First-principles data

PET-OMat-S (machine-learned potential) gives ZnRu2W in P4/mmm, tetragonal (constrained to the WCo2Zn lattice) an elastic constant C44 of 233.3 GPa, a Poisson's ratio (Hill average) of 0.404, a longitudinal speed of sound in a polycrystal of 6.198 km/s, a transverse speed of sound in a polycrystal of 2.485 km/s and an elastic Debye temperature of 361.0 K. SCAN gives In4Ga2P3As3 in P3m1 an energy of formation of -0.32 eV/atom.